TiHfCN [P4/mmm], +2% equibiaxial strain in (001), other strain components zero by GGA-PBE → mean nearest-neighbor separation 2.205 Å, shortest Hf–X distance (X in the first shell) 2.205 Å, maximum first-shell Hf–neighbour separation r_max 2.295 Å
Ta3Nb2C5 [C2/m], +2% biaxial strain in the (001) plane, other dimensions held by GGA-PBEsol → mean nearest-neighbor separation 2.225 Å, shortest Ta–X distance (X in the first shell) 2.215 Å, maximum first-shell Ta–neighbour separation r_max 2.263 Å
TiSnTeSSe2, isolated sheet, strained +0.5% along both in-plane axes by GGA-PBE → mean nearest-neighbor separation 2.575 Å, thickness d from the bottommost to the topmost atom 3.647 Å, shortest Ti–X distance (X in the first shell) 2.317 Å, maximum first-shell Ti–neighbour separation r_max 2.939 Å
wurtzite aluminum nitride [P63mc], +1.6% equibiaxial strain in (10-10), other strain components zero by GGA-PBEsol → mean nearest-neighbor separation 1.907 Å, shortest N–X distance (X in the first shell) 1.907 Å, maximum first-shell N–neighbour separation r_max 1.926 Å
ordered NiGe0.5Si0.5 [P21/m], +2.4% equibiaxial strain in (001), other strain components zero by GGA-PBEsol → mean nearest-neighbor separation 2.319 Å, shortest Si–X distance (X in the first shell) 2.290 Å, maximum first-shell Si–neighbour separation r_max 2.433 Å
TeCrO6 [Amm2], on the lattice of WCrO6 by rev-vdW-DF2 → mean nearest-neighbor separation 1.771 Å, mean distance between the tellurium site and the 6 closest atoms 1.942 Å
Sc3InAl2N6 [C2], under uniaxial strain of -3% in the [001] direction, other dimensions fixed by r²SCAN → mean nearest-neighbor separation 2.100 Å, shortest Al–X distance (X in the first shell) 2.032 Å, maximum first-shell Al–neighbour separation r_max 2.129 Å
Au3CdNiSe4 [P-43m], with the lattice vectors of Ag3CdNiSe4 by GGA-PBE → mean nearest-neighbor separation 2.561 Å, mean distance between the gold site and the 4 closest atoms 2.599 Å
Ti2VMoSi8 [C222], +4.5% shear strain between [100] and [001] by GGA-PBE → mean nearest-neighbor separation 2.508 Å, shortest V–X distance (X in the first shell) 2.527 Å, maximum first-shell V–neighbour separation r_max 2.755 Å
Ta2W2CN3 [Cm], on the lattice of Ta2Nb2CN3 by GGA-PBEsol → mean nearest-neighbor separation 1.974 Å, mean distance between the tungsten site and the 4 closest atoms 2.052 Å
CsSnClI2 [Pmmm], under uniaxial strain of -1.5% in the [010] direction, other dimensions fixed by GGA-PBE → mean nearest-neighbor separation 3.211 Å, shortest Cl–X distance (X in the first shell) 2.726 Å, maximum first-shell Cl–neighbour separation r_max 2.726 Å
hexagonal Ge2Sb2Te5 [P-3m1], +5.4% shear strain between [11-20] and [0001] by rev-vdW-DF2 → mean nearest-neighbor separation 2.968 Å, shortest Sb–X distance (X in the first shell) 2.987 Å, maximum first-shell Sb–neighbour separation r_max 3.207 Å
RhCo [P-3m1], +1% uniaxial strain along [11-20], other dimensions held by GGA-PBE → mean nearest-neighbor separation 2.527 Å, shortest Rh–X distance (X in the first shell) 2.590 Å, maximum first-shell Rh–neighbour separation r_max 2.767 Å
Ti2GaC MAX phase [P63/mmc], +5.4% shear strain between [0001] and [11-20] by GGA-PBEsol → mean nearest-neighbor separation 2.243 Å, shortest Ti–X distance (X in the first shell) 2.079 Å, maximum first-shell Ti–neighbour separation r_max 2.109 Å
NaLaHf2O6 [I-42m], under uniaxial strain of +2% in the [001] direction, other dimensions fixed by GGA-PBEsol → mean nearest-neighbor separation 2.171 Å, shortest O–X distance (X in the first shell) 2.064 Å, maximum first-shell O–neighbour separation r_max 2.100 Å
Ca2AsBr [P3m1], on the lattice of Cd2AsBr by GGA-PBEsol → mean nearest-neighbor separation 2.647 Å, average distance from the Ca site to its first coordination shell 2.696 Å
ordered PbS0.25Se0.75 [I4/mmm], under uniaxial strain of +2.25% in the [001] direction, other dimensions fixed by GGA-PBEsol → mean nearest-neighbor separation 3.018 Å, shortest Se–X distance (X in the first shell) 3.028 Å, maximum first-shell Se–neighbour separation r_max 3.207 Å
ZrPtS2Se2, isolated sheet, uniaxially strained by +4.5% along a shortest lattice vector, transverse dimensions unchanged by r²SCAN → mean nearest-neighbor separation 2.477 Å, thickness d from the bottommost to the topmost atom 3.097 Å, shortest S–X distance (X in the first shell) 2.423 Å, maximum first-shell S–neighbour separation r_max 2.610 Å
ZrMoCN [P3m1], strained +1.5% in shear between [0001] and [11-20] by GGA-PBEsol → mean nearest-neighbor separation 2.202 Å, shortest Zr–X distance (X in the first shell) 2.290 Å, maximum first-shell Zr–neighbour separation r_max 2.372 Å
Ag5Au3Sb4 [Pmm2], with the lattice vectors of Ag5In3Sb4 by GGA-PBEsol → mean nearest-neighbor separation 2.958 Å, average distance from the Au site to its first coordination shell 3.087 Å
Sb4NBr [P3m1], with the lattice vectors of Sb4NI by rev-vdW-DF2 → mean nearest-neighbor separation 2.771 Å, average distance from the Br site to its first coordination shell 3.549 Å
KMgAs [P4/nmm], on the lattice of KMgSb by GGA-PBEsol → mean nearest-neighbor separation 3.064 Å, mean distance between the arsenic site and the 4 closest atoms 2.784 Å
iron oxychloride [P2/c], under uniaxial strain of +1% in the [100] direction, other dimensions fixed by rev-vdW-DF2 → mean nearest-neighbor separation 2.056 Å, shortest Cl–X distance (X in the first shell) 2.353 Å, maximum first-shell Cl–neighbour separation r_max 2.353 Å
Mg2Sn3O5 [R3m], with the lattice vectors of Mg2Zn3O5 by GGA-PBEsol → mean nearest-neighbor separation 1.977 Å, mean distance between the tin site and the 4 closest atoms 2.142 Å
PbTiO3 [Pm-3m], on the lattice of PbCrO3 by r²SCAN → mean nearest-neighbor separation 2.087 Å, mean distance between the titanium site and the 6 closest atoms 1.928 Å
ordered CdS0.2Te0.8 [R3m], with the lattice vectors of Hg5STe4 by GGA-PBE → mean nearest-neighbor separation 2.792 Å, mean distance between the cadmium site and the 4 closest atoms 2.831 Å
ScAlO3 [R32], +2.4% uniaxial strain along [0001], other dimensions held by GGA-PBE → mean nearest-neighbor separation 1.990 Å, shortest Sc–X distance (X in the first shell) 2.039 Å, maximum first-shell Sc–neighbour separation r_max 2.228 Å
Sc2HfSiO7 [Cm], with the lattice vectors of Sc2GeSiO7 by GGA-PBEsol → mean nearest-neighbor separation 1.794 Å, mean distance between the hafnium site and the 4 closest atoms 1.923 Å
ordered Hf0.25Zr0.25Ti0.5O2 [Cm], strained +1.12% in shear between [010] and [100] by r²SCAN → mean nearest-neighbor separation 1.912 Å, shortest Hf–X distance (X in the first shell) 1.939 Å, maximum first-shell Hf–neighbour separation r_max 2.242 Å
VBr3, sheet, +0.5% biaxial strain in its plane by GGA-PBEsol → mean nearest-neighbor separation 2.511 Å, thickness d from the bottommost to the topmost atom 2.890 Å, shortest V–X distance (X in the first shell) 2.511 Å, maximum first-shell V–neighbour separation r_max 2.511 Å
Ba3ZnP2Se [P4/mmm], with the lattice vectors of Ba3ZnP2S by GGA-PBE → mean nearest-neighbor separation 2.777 Å, mean distance between the selenium site and the 6 closest atoms 3.254 Å
YRuB [P-62m], with the lattice vectors of ScRuB by GGA-PBEsol → mean nearest-neighbor separation 2.383 Å, mean distance between the yttrium site and the 11 closest atoms 2.651 Å